{"compound": "BaCa(O2)2", "space_group": "P-1", "method": "r²SCAN", "m*_DOS (electrons) [m0]": 0.91, "effective density of states at the conduction band edge at 300 K [cm⁻³]": 2.2e+19, "spacing of the two lowest CBs [eV]": 0.82, "valence-band hole effective mass [m0]": 1.6, "hole DOS effective mass [m0]": 3.1, "effective valence band density of states (300 K) [cm⁻³]": 1.4e+20}
{"compound": "Cs2Sc2TiS6", "space_group": "C2/m", "method": "r2SCAN+rVV10", "m*_DOS (electrons) [m0]": 2.2, "effective density of states at the conduction band edge at 300 K [cm⁻³]": 8e+19, "spacing of the two lowest CBs [eV]": 0.12, "valence-band hole effective mass [m0]": 0.64, "hole DOS effective mass [m0]": 1.9, "effective valence band density of states (300 K) [cm⁻³]": 6.4e+19}
{"compound": "Bi3InSe6", "space_group": "R3m", "method": "r2SCAN+rVV10", "m*_DOS (electrons) [m0]": 0.23, "effective density of states at the conduction band edge at 300 K [cm⁻³]": 2.7e+18, "spacing of the two lowest CBs [eV]": 0.22, "valence-band hole effective mass [m0]": 0.59, "hole DOS effective mass [m0]": 0.59, "effective valence band density of states (300 K) [cm⁻³]": 1.1e+19}
{"compound": "NaNdGa4Se8", "space_group": "Fddd", "method": "r2SCAN+rVV10", "m*_DOS (electrons) [m0]": 0.68, "effective density of states at the conduction band edge at 300 K [cm⁻³]": 1.4e+19, "spacing of the two lowest CBs [eV]": 0.45, "valence-band hole effective mass [m0]": 1.0, "hole DOS effective mass [m0]": 2.1, "effective valence band density of states (300 K) [cm⁻³]": 7.6e+19}